When Sc3ZrPd4 (No. 166) is calculated with DFT-r2SCAN, the g(E_F) is 0.72 per eV per atom. When TiNb3Ga2N2 (P3m1) is calculated with DFT-r2SCAN, the ε_2^inter(0.5 eV) is 35, the ε_2^inter(0.75 eV) is 33, the ε_2^inter(1 eV) is 36, the ε_2^inter(1.25 eV) is 27, the ε_2^inter(1.5 eV) is 22 and the ε_2^inter(2 eV) is 27. When Sc3MnGa3Si2 (P-62m) is calculated with DFT-r2SCAN, the formation enthalpy is -0.61 eV per atom. We ran DFT-r2SCAN on cesium periodate (No. 62) and found that its nearest-neighbour bond length d(I–O) is 1.77 angstrom and its nearest-neighbour bond length d(Cs–O) is 3.08 angstrom. When Ti2IrPt (No. 123) is calculated with DFT-r2SCAN, the g(E_F) is 0.67 per eV per atom. When Ni3Be2Si2 (No. 160) is calculated with DFT-r2SCAN, the ρλ along the worst axis is 15.2 ×10⁻¹⁶ Ω m². We ran DFT-r2SCAN on MnAu6Sn (No. 123) and found that its density of states at the Fermi level with spin-orbit coupling is 0.37 per eV per atom. When RbZnP3O9 (No. 155) is calculated with DFT-r2SCAN, the rate of change of the band gap with pressure is -7.1 meV/GPa, the calculated dE_g/d ln V is 0.35 eV and the bulk modulus (K) is 48.8 GPa. We ran r²SCAN+rVV10 on C10H28Cl4P4Si (P-1) and found that its shear modulus G is 4.6 GPa, its E-modulus is 12.1 GPa, its ν is 0.32, its mass density is 1.46 g/cm3, its bulk modulus (K) is 10.7 GPa and its elastic anisotropy (universal index) is 2.3. When Sr3In4Bi4 (No. 71) is calculated with r²SCAN+rVV10, the PDOS(E_F) of strontium 4d orbitals per eV per atom of Sr is 0.13, the PDOS(E_F) of indium 5s orbitals per eV per atom of In is 0.13, the PDOS(E_F) of indium 5p orbitals per eV per atom of In is 0.24, the PDOS(E_F) of bismuth 6s orbitals per eV per atom of Bi is 0.038 and the PDOS(E_F) of bismuth 6p orbitals per eV per atom of Bi is 0.18. When Sr2PtSn (No. 11) is calculated with DFT-r2SCAN, the nearest-neighbour bond length d(Pt–Sn) is 2.68 angstrom and the nearest-neighbour bond length d(Sr–Pt) is 3.06 angstrom. When YSc4O (No. 63) is calculated with DFT-r2SCAN, the g(E_F) is 0.89 per eV per atom.